Computed values

Compound; Case; Functional; Largest C-Rh-Si angle [degrees]
gaseous Rh(SiH3)(CO)4⁺; doublet, cation of: tetracarbonyl(silyl)rhodium; ωB97X-D3(BJ); 172